Calculated properties

* InCdPt₁₀ (Cmmm, No. 65), superlattice, 1/1 stacking: GGA-PBEsol ΔHf -0.18 eV per atom
* Ba2CrWNi2As4 (C222), 2 + 2 superlattice: SevenNet-0 (machine-learned potential) ΔHf -0.58 eV per atom
* Bi₂InAu₂Ag (P4̄m2, No. 115): PBEsol+D3 ΔHf 0.02 eV per atom
* SnPd₃ (Pmmn, No. 59): MACE-MPA-0 (machine-learned potential) ΔHf -0.49 eV per atom
* Ba₂HFI₂ (P4̄m2, No. 115), superlattice, 1/1 stacking: DFT-LDA ΔHf -2.53 eV per atom
* Ce2Co2SiGeH2 (P4mm), 1 + 1 superlattice: r²SCAN ΔHf -0.66 eV per atom
* Ti2AlO (P63/mmc): GGA-PBEsol ΔHf -1.56 eV per atom
* AlCuBr₄ (I4̄, No. 82): DFT-LDA (remark: doubtful: it includes the strain energy of another functional's geometry) ΔHf -1.07 eV per atom
* CrMoB3 (C2/m), 2 + 2 superlattice: MACE-MPA-0 (machine-learned potential) ΔHf -0.40 eV per atom
* Bi₂In₄NiCuPd₂ (P3m1, No. 156), superlattice, 1/1 stacking: MACE-MPA-0 (machine-learned potential) ΔHf -0.16 eV per atom
* Au₃RbKCsAs₂ (R3̄m, No. 166), superlattice, 2/2 stacking: OFR2 (remark: doubtful: it includes the strain energy of another functional's geometry) ΔHf -0.52 eV per atom
* Zr₆Ge₂N (P3̄1m, No. 162): PET-MAD-S 1.6 (machine-learned potential) ΔHf -0.62 eV per atom
* SiSSe (C2/m, No. 12): rev-vdW-DF2 ΔHf -0.55 eV per atom
* AuCuRb₂C₄ (P4/mmm, No. 123), superlattice, 2/2 stacking: GGA-PBEsol ΔHf 0.31 eV per atom
* CsKTl2Pb2 (P4mm): OFR2 (remark: doubtful: it includes the strain energy of another functional's geometry) ΔHf -0.17 eV per atom
* Ru₂Si (Pnma, No. 62): HSE (remark: doubtful: it includes the strain energy of another functional's geometry) ΔHf -0.51 eV per atom
* BiPt₂BaSb (P2₁/m, No. 11): DFT-LDA (remark: doubtful: it includes the strain energy of another functional's geometry) ΔHf -0.68 eV per atom
* PbLiNaGeBr₆ (R3, No. 146): HSE ΔHf -1.18 eV per atom
* IrAlTa₃Zr₃ (R32, No. 155), superlattice, 2/2 stacking: MACE-MPA-0 (machine-learned potential) ΔHf -0.26 eV per atom
* Cu₂ScLuSi₂ (P3̄m1, No. 164), superlattice, 1/1 stacking: SevenNet-0 (machine-learned potential) ΔHf -0.66 eV per atom
* AgInSeS (R-3m), 2 + 2 superlattice: r²SCAN ΔHf -0.50 eV per atom
* Ba2Au2GaSn (P21/c), 2 + 2 superlattice: GGA-PBEsol ΔHf -0.66 eV per atom
* Ti4CO2N (P4/mmm), 1 + 1 superlattice: HSE (remark: doubtful: it includes the strain energy of another functional's geometry) ΔHf -1.96 eV per atom
* GaAuCuLaGe (Imm2, No. 44), superlattice, 3/3 stacking: PET-MAD-S 1.6 (machine-learned potential) ΔHf -0.62 eV per atom
* Pb₂MgCaP₄ (P222₁, No. 17), superlattice, 2/2 stacking: r²SCAN ΔHf -0.26 eV per atom
* NiPdB (P4/mbm), 1 + 1 superlattice: GGA-PBEsol ΔHf -0.19 eV per atom
* CuPdSe₄ (P2/m, No. 10): GGA-PBEsol ΔHf -0.20 eV per atom
* ordered Ru₂Si₀.₅Ge₀.₅ (Pmc2₁, No. 26), superlattice, 1/1 stacking: GGA-PBEsol ΔHf -0.27 eV per atom
* ordered ZrIn₀.₅Al₀.₅ (Cmmm, No. 65): HSE (remark: doubtful: it includes the strain energy of another functional's geometry) ΔHf -0.43 eV per atom
* InAgSe₂ (R3̄m, No. 166): AM05 ΔHf -0.31 eV per atom [experimental value: InAgSe2 (I-42d): formation enthalpy = -241.8 kJ/mol]
* Ni6CuAu (P2/c), 2 + 2 superlattice: DFT-LDA (remark: doubtful: it includes the strain energy of another functional's geometry) ΔHf 0.10 eV per atom
* chalcopyrite MgSiSb₂: DFT-LDA (remark: doubtful: it includes the strain energy of another functional's geometry) ΔHf -0.03 eV per atom